Simulation summary

## B2 CoSi, tungsten-for-cobalt substitution, 1/16 substitution
GGA-PBEsol results
substitution energy: 1.28 eV

## ScFeCo2C in P4/mmm, Al substituting for Co, 1 in 12
r²SCAN results
remark: doubtful
substitution energy: 0.35 eV

## 6R-TaSe2 in R3m, sodium-for-tantalum substitution (site 1 of 2), 1/8 substitution
SCAN+rVV10 results
remark: doubtful: it includes the strain energy of another functional's geometry
substitution energy: 1.64 eV

## Rh in Fm-3m, tin at a substitutional site, 1/27 substitution
PET-OMat-S (machine-learned potential) results
substitution energy: -0.48 eV

## Zn3SeTe2 in Pmm2, antimony-for-tellurium substitution (site 2 of 3), 1/8 substitution
HSE results
remark: doubtful: it includes the strain energy of another functional's geometry
substitution energy: 1.93 eV

## CrNb2TaN2 in P4/nmm, manganese-for-chromium substitution, 1/8 substitution
r2SCAN+rVV10 results
substitution energy: 0.29 eV

## MgNi2Si2 in I4/mmm, Zn substituting for Si, 1 in 10
PET-MAD-S 1.6 (machine-learned potential) results
substitution energy: 0.84 eV

## wolframite-type WMgO4 in P2/c, cadmium-for-tungsten substitution, 1/4 substitution
GGA-PBEsol results
substitution energy: 12.34 eV

## Y2CSe in P6_3/mmc, silicon-for-carbon substitution, 1/8 substitution
HSE results
substitution energy: 0.68 eV

## Ni8P in I4/mmm, platinum-for-nickel substitution (next to 11 Ni and 1 P), 1/24 substitution
GGA-PBEsol results
substitution energy: -0.05 eV

## Ta2NiO6 in P4_2/mnm, calcium-for-tantalum substitution, 1/8 substitution
HSE results
remark: doubtful: it includes the strain energy of another functional's geometry
substitution energy: 8.10 eV

## Mo3NbSe7Te in P1, tungsten-for-molybdenum substitution (next to 5 Se and 1 Te), 1/6 substitution
HSE06+D3(BJ) results
remark: doubtful: it includes the strain energy of another functional's geometry
substitution energy: 0.39 eV

## TlCuHfS3 in Cmcm, P substituting for S (3-fold site), 1 in 18
GGA-PBEsol results
substitution energy: 2.01 eV

## ordered In0.875Al0.125P0.25Sb0.75 in Pm, tin-for-phosphorus substitution (next to 4 In), 1/4 substitution
GGA-PBEsol results
substitution energy: 0.56 eV

## ordered PbSe0.5Te0.5 in Pmmn, iodine-for-tellurium substitution, 1/8 substitution
PET-MAD-S 1.6 (machine-learned potential) results
substitution energy: -0.19 eV

## CuO in I4/m, silver-for-copper substitution, 1/16 substitution
HSE results
substitution energy: 0.72 eV

## V2CaO5 in P2_1/m, hafnium-for-calcium substitution, 1/4 substitution
GGA-PBEsol results
remark: doubtful: it relaxed to a cell whose proportions differ from the given one's by over 8%
substitution energy: 1.01 eV

## A15 Nb3Si in Pm-3n, Mg substituting for Si, 1 in 8
PET-MAD-S 1.6 (machine-learned potential) results
substitution energy: 2.64 eV

## cubic La2O3, tantalum-for-lanthanum substitution (site 1 of 2), 1/16 substitution
mBEEF results
remark: doubtful: it includes the strain energy of another functional's geometry
substitution energy: 5.17 eV

## NaBC in P6_3/mmc, silicon-for-boron substitution, 1/18 substitution
r²SCAN results
substitution energy: 2.11 eV

## MoTiS2Se2 in P3m1, phosphorus-for-sulfur substitution (next to 3 Ti), 1/8 substitution
DFT-LDA results
substitution energy: 2.27 eV

## PtV7 in Im-3m, palladium-for-platinum substitution, 1/4 substitution
DFT-LDA results
remark: doubtful: it includes the strain energy of another functional's geometry
substitution energy: 1.25 eV

## IrBa2O4 in I4/mmm, potassium-for-barium substitution, 1/10 substitution
GGA-PBEsol results
substitution energy: 2.58 eV

## ordered Mg0.5Zn0.5Se in I-42d, silver-for-magnesium substitution, 1/8 substitution
GGA-PBEsol results
substitution energy: 3.01 eV

## ScMn6Ge6 in P6/mmm, As substituting for Ge (site 3 of 3), 1 in 18
HSE results
remark: doubtful: it includes the strain energy of another functional's geometry
substitution energy: -0.51 eV

## Sc5ZrRh6 in C2/m, Pd substituting for Rh (next to 6 Sc and 2 Zr), 1 in 18
r²SCAN results
remark: doubtful
substitution energy: 0.44 eV

## WSrO4 in C2/c, titanium-for-tungsten substitution, 1/4 substitution
HSE results
remark: doubtful: two programs disagree under PBEsol
substitution energy: 2.86 eV

## IrN2 in P2_1/c, carbon-for-nitrogen substitution (site 2 of 2), 1/24 substitution
MACE-MPA-0 (machine-learned potential) results
remark: doubtful
substitution energy: 0.42 eV

## AgTi2 in I4/mmm, bismuth-for-silver substitution, 1/9 substitution
rev-vdW-DF2 results
substitution energy: 0.39 eV

## Sn5O6 in P21/c, Se substituting for O (site 2 of 3), 1 in 24
r²SCAN results
remark: doubtful: it includes the strain energy of another functional's geometry
substitution energy: 3.21 eV

## CaMgPt2Al2 in P-3m1, In substituting for Al, 1 in 12
MS2 results
remark: doubtful: it includes the strain energy of another functional's geometry
substitution energy: 0.43 eV

## InAg3Mg4 in P4/mmm, gallium-for-indium substitution, 1/4 substitution
PET-OMAD-S (machine-learned potential) results
substitution energy: -0.09 eV